Computed values

r²SCAN run on amorphous In-Ga-Zn oxide (In:Ga:Zn = 2:1:3), Zn atom (bonded to 5 O; 3.46 Å from the defect) at an O vacancy (charge 0; the missing O was bonded to 2 In and 1 Zn; nearest metals Zn at 1.3 Å, In at 2.1 Å, In at 2.2 Å, Ga at 2.9 Å and Ga at 3.0 Å) (remark: such values missed their lab check; a learned potential made the glass) finished: C_Q(⁶⁷Zn) = 17.0 MHz, η (EFG) = 0.65
LAK on r2SCAN geometries run on non-crystalline Ga-Zn oxide of metal composition Ga:Zn = 2:1, Zn atom (bonded to 4 O; 3.89 Å from the defect) at an O vacancy (charge 0; the missing O was bonded to 2 Ga and 1 Zn; nearest metals Ga at 1.5 Å, Ga at 1.6 Å, Zn at 1.6 Å, Zn at 3.7 Å and Ga at 3.8 Å) (remark: such values missed their lab check; a learned potential made the glass) finished: C_Q(⁶⁷Zn) = 37.3 MHz